CsCl-type ZrRh
functional: PBE
remark: doubtful
average DOS within approximately ±0.2 eV of the Fermi level: 1.071 states/eV per atom
mean carrier speed at the Fermi energy: 4.706 10⁵ m/s

ordered Cd₀.₅Zn₀.₅Al₂O₄ [F4̄3m]
functional: PBE
ΔE_f: -2.52 eV/atom

CdZn2PAs [P4mm]
functional: PET-OMat-S (machine-learned potential)
remark: without LO-TO splitting
highest optical phonon frequency at Γ: 240 cm⁻¹

ordered Hf₀.₅Zr₀.₅SiO₄ [I4̄m2]
functional: LDA
calculated band-gap energy: 4.85 eV

ordered Ga₀.₅Al₀.₅As₀.₈₇₅Sb₀.₁₂₅ [Pm], -1% uniaxial strain along [001]
functional: PBEsol
distance from arsenic to the furthest atom in its first coordination sphere: 2.482 Å
average transverse strain: 0.216 %

PdPt₂Ni₉ [Cmmm]
functional: PET-OMat-S (machine-learned potential)
Voigt–Reuss–Hill shear modulus: 86.16 GPa
Young's modulus (Voigt–Reuss–Hill average): 226.0 GPa

Ti₅SnP₆ [C2/m]
functional: PBE
P-site bond length averaged over the 6 nearest neighbours: 2.557 Å

PdNi₃Ge₂Si₂ [Pm], -2% uniaxial strain along [100]
functional: PET-OMat-S (machine-learned potential)
elastic strain energy: 1.529 meV per atom
uniaxial stress (tension positive): -1.770 GPa